At the DFT (r2SCAN) level, AuBP<sub>2</sub> (space group #138) shows a mass density of 6.67 g/cm^3 and a cohesive energy per atom of 4.40 eV per atom. At the PBEsol, harmonic level, lanthanum lutetium oxide (space group #161) shows a lowest zone-centre optic phonon wavenumber calculated with PBEsol (negative when imaginary) of 113 cm^-1, a highest Γ-point phonon frequency without LO-TO splitting (PBEsol) of 622 cm^-1, a PBEsol-calculated frequency of the lowest-lying cell-doubling phonon (negative for an unstable mode) of 61 cm^-1, a most negative imaginary-mode wavenumber calculated with the PBEsol functional (0 if none) of 0 cm^-1, a maximum lattice vibrational frequency at the PBEsol level of 622 cm^-1 and a PBEsol mean phonon frequency ⟨ω⟩ of 274 cm^-1. According to r²SCAN+rVV10, Y2Th4Ni2Zn (space group Immm) has a mass density of 9.41 g/cm^3, an energy above the convex hull of competing phases of 103 meV per atom, a cohesive energy per atom of 5.24 eV per atom and an electronic density of states at the Fermi level N(E<sub>F</sub>) of 1.00 per eV per atom. According to DFT (r2SCAN), MnSiB (space group #43) has an atomic volume of 9 Å3/atom. According to hybrid DFT (HSE06), LiSrN (space group #131) has a theoretical VBM–CBM gap of 1.1 eV. According to r²SCAN+rVV10, HgPt<sub>2</sub>I<sub>6</sub> (space group #12) has an atomic volume of 36 Å3/atom. At the r²SCAN+U level, NiCrIO<sub>6</sub> (space group #102) shows a ΔE<sub>f</sub> of -1.2 eV per atom. According to r²SCAN+U, Rb<sub>2</sub>FeO<sub>3</sub> (space group #12) has a ΔE<sub>f</sub> of -1.5 eV per atom. According to DFT (r2SCAN), Li<sub>4</sub>HgAs<sub>2</sub> (space group #12) has a net magnetization of 0.0 μ_B/atom. According to DFT (r2SCAN), TcAsP<sub>3</sub> (space group #2) has an atomic volume of 17 Å3/atom. According to DFT (PBE), Li3OCl (space group Pm-3m) has a mass density of 2.05 g/cm^3, an energy above the convex hull of competing phases of 25 meV per atom and a cohesive energy per atom of 3.71 eV per atom. According to r²SCAN+rVV10, Rb<sub>3</sub>NiO<sub>2</sub> (space group #136) has an atomic volume of 23 Å3/atom. At the DFT (PBE) level, Ga2SeS (space group R3m) shows a ΔE<sub>f</sub> of -0.6 eV per atom. According to DFT (r2SCAN), Al9O3N7 (space group R3m) has an atomic volume of 10 Å3/atom. At the DFT (r2SCAN) level, Li<sub>2</sub>BeSi (space group #216) shows a shear modulus μ of 66 GPa and a modulus of elasticity of 148 GPa. At the r²SCAN+rVV10 level, PbAuI<sub>3</sub> (space group #148) shows a shear modulus μ of 5 GPa and a modulus of elasticity of 15 GPa. At the DD-r²SCANH with spin-orbit coupling level, CsAuCl6 (space group R-3m) shows a theoretical VBM–CBM gap of 2.5 eV. According to DFT (PBE), Na<sub>2</sub>MgSi (space group #194) has a net magnetization of 0.0 μ_B/atom. According to DFT (r2SCAN), Na<sub>7</sub>Co<sub>2</sub>O<sub>8</sub> (space group #6) has a mass density of 2.97 g/cm^3, an energy above the convex hull of competing phases of 81 meV per atom, a cohesive energy per atom of 3.72 eV per atom and an electronic density of states at the Fermi level N(E<sub>F</sub>) of 0.38 per eV per atom. At the r²SCAN+U level, KVWF<sub>6</sub> (space group #8) shows a theoretical E<sub>g</sub> (direct) of 3.00 eV. According to r²SCAN+U+rVV10, MnMoBr<sub>4</sub> (space group #112) has a highest magnetic moment on any atom of 4.45 Bohr magnetons and a volume magnetization μ<sub>0M</sub> of 0.00 T. According to DFT (r2SCAN), Lu2O2Se (space group P63/mmc) has a mass density of 9.44 g/cm^3, an energy above the convex hull of competing phases of -79 meV per atom and a cohesive energy per atom of 6.73 eV per atom. According to r²SCAN+rVV10, Hg3GaBr4 (space group P-1) has a theoretical E<sub>g</sub> (direct) of 1.20 eV. At the DFT (r2SCAN) level, GdNiC<sub>2</sub> (space group #9) shows a ΔE<sub>f</sub> of -0.4 eV per atom. According to LAK, K2SrP6 (space group P-6m2) has a mass density of 2.40 g/cm^3. According to DFT (r2SCAN), Li4Se3S (space group Pmn21) has a ΔE<sub>f</sub> of -1.0 eV per atom. At the DFT (PBE) level, TaVTe (space group #129) shows a mass density of 9.45 g/cm^3, a cohesive energy per atom of 5.43 eV per atom and an electronic density of states at the Fermi level N(E<sub>F</sub>) of 0.82 per eV per atom. At the DFT (r2SCAN) level, Nb5O11 (space group P-4m2) shows an atomic volume of 14 Å3/atom. According to r²SCAN+rVV10, Tl<sub>2</sub>ScInTe<sub>4</sub> (space group #121) has a ΔE<sub>f</sub> of -0.7 eV per atom. At the DFT (PBE) level, HfTa<sub>4</sub>VO<sub>3</sub> (space group #59) shows a highest magnetic moment on any atom of 0.90 Bohr magnetons, a volume magnetization μ<sub>0M</sub> of 0.00 T, a magnitude of the spin polarisation P at the Fermi energy of 0.0 % and an energy of the lowest non-ferromagnetic order relative to the ferromagnetic state of -42 meV per magnetic atom. According to DFT (r2SCAN), ScPt<sub>2</sub>Si (space group #63) has an atomic volume of 16 Å3/atom. At the DFT (r2SCAN) level, ThNi<sub>3</sub>Pt<sub>2</sub> (space group #160) shows a mass density of 14.19 g/cm^3, an energy above the convex hull of competing phases of 111 meV per atom, a cohesive energy per atom of 5.78 eV per atom and an electronic density of states at the Fermi level N(E<sub>F</sub>) of 0.83 per eV per atom.